Simulation summary

Zn(NCO)⁺ + NCO + 2e⁻ channel in electron ionization of gas-phase Zn(NCO)₂; PBE0-D3(BJ)//ωB97X-D3(BJ) (remark: not checked against measurements); thermochemical threshold at 0 K: 13.25 eV